tetragonal Al₅P₂AsSb₂ in I4̄m2 was studied in DFT (PBEsol) (remark: doubtful), where its static relative permittivity equals 12.2. Within OFR2, AgAuGa2Se8 in P-1 (remark: doubtful: it includes the strain energy of another functional's geometry) is found to have a ΔEf of -0.19 eV per atom. CaCuFeP2 in I-4m2 was studied in hybrid DFT (HSE06) (remark: not the ground state), where its average DOS within approximately ±0.2 eV of the Fermi level equals 0.122 states/eV per atom, its degree of spin polarisation around EF equals -3.96 % and its maximum site-projected spin moment equals 2.588 Bohr magnetons. cubic Cs₂ThI₆ (cesium thorium iodide) in Fm3̄m was studied in DFT (PBEsol), where its B0 equals 10 GPa. Within DFT (r2SCAN), tetragonal Mo₂NiCo intermetallic in P4/mmm (lattice parameters set to Mo₂RhCo values) is found to have a B0 of 178 GPa. Within WC, monoclinic Hf₂CN in C2/m (pressure: 4.5 GPa) is found to have a computed energy gap of 0.00 eV. Within rSCAN, rhombohedral B₂AsSb in R3m is found to have a computed energy gap of 0.82 eV. Within AFQMC, cubic BaSiH₆ in Fm3̄m is found to have a cohesive energy Ec of 2.707 eV per atom. Within DFT (PBEsol), trigonal Ga₄B₂As₅Sb in P3m1 is found to have a B0 of 77 GPa. Within MACE-MPA-0 (machine-learned potential), rhombohedral In₅N₄As in R3m is found to have a Voigt–Reuss–Hill shear modulus of 33.23 GPa, a Young's modulus (Voigt–Reuss–Hill average) of 88.98 GPa, a C11 of 138.8 GPa, a C12 of 62.25 GPa, a C13 of 65.75 GPa and a C33 of 165.3 GPa. Within SevenNet-0 (machine-learned potential), Hf2V3Rh in R-3m is found to have a ΔEf of -0.31 eV per atom. rhombohedral Y₃AsO₆ in R3̄ was studied in DFT (r2SCAN), where its ΔEf equals -3.14 eV per atom.